{"compound": "clean ruthenium (0001) surface", "system": "reaction Ru(tmm)(CO)3 → C7H5O3Ru* + H* (by C-H scission; Ru(tmm)(CO)3 = tricarbonyl(trimethylenemethane)ruthenium) at a full inhibitor layer of N,N-dimethylaniline (bound by PhNMe2 → C8H10N* + ½ H2; 1.9 per nm²), 1.57 nm² supercell", "method": "rev-vdW-DF2//r2SCAN+rVV10", "remark": "not checked against measurements; the inhibitors move aside, over an unknown barrier", "transition-state energy (relative to the separated reactants) [eV]": 1.28, "activation barrier (from the adsorbed state) [eV]": 1.75, "shift of the transition-state energy by the inhibitor (inhibited less uninhibited surface, each at its best site) [eV]": 4.32, "reaction energy (from the separated reactants to the adsorbed products) [eV]": 0.86}
{"compound": "amorphous phase of SiO2", "system": "reaction Si-O + NH3 → Si-NH2 + H-O of one molecule with one Si-O bond, breaking one 1.65 Å bond picked so that both TS and product lie low in energy, where the target Si has 4 bonds to O and the outgoing O has 2 to Si meeting at 157°", "method": "r2SCAN+rVV10", "remark": "barely checked against measurements; a learned potential made the glass; probably about 0.2 eV too low, to judge by coupled cluster on molecules", "transition-state energy (relative to the free gas and the empty glass) [eV]": 0.21, "activation barrier (from the molecule's lowest state beside the bond) [eV]": 0.53}